DFT results

We ran PBEsol on r2SCAN+rVV10 geometries on a substrate-free HfO2 film 4 cation layers thick, cut parallel to the (010) plane of the antipolar Pbca crystal (indices defined for lattice constants 10.0, 5.2, 5.0 Å, nothing adsorbed) (remark: not checked against measurements; it may have no barrier to the lower form; only metastable) and found that its surface energy σ (mean of both faces) is 1.77 J/m², its total energy relative to the bulk m-phase (P21/c) is 738.8 meV per cation and its absolute vacuum-level difference between the two surfaces is 0.00 eV.